DFT results

When orthorhombic Nb5W (Cmmm, #65) is calculated with revTPSS, the N(E) within ~0.2 eV of EF is 1.260 states/eV per atom.
When Cd3Cu (Pmm2) is calculated with DFT (LDA), the N(E) within ~0.2 eV of EF is 0.231 states/eV per atom, the average band velocity magnitude at EF is 13.11 10⁵ m/s, the ħω_p (directional average) is 8.148 eV and the directionally averaged resistivity–mean free path product is 10.48 10⁻¹⁶ Ω m².
We ran WC on Mn3Pt2 (P4/mmm) (+1% uniaxial strain along [100]) (remark: not the ground state; doubtful) and found that its N(E) within ~0.2 eV of EF is 0.700 states/eV per atom, its spin polarization near the Fermi level is 11.07 % and its largest atomic spin magnetic moment is 3.845 μB.
We ran hybrid DFT (HSE06) on monoclinic Au4SnSiBi4 (Pm, #6) ((001) plane strained biaxially by +1.5%) and found that its N(E) within ~0.2 eV of EF is 0.307 states/eV per atom and its mean biaxial stress (tension positive) is 0.619 GPa.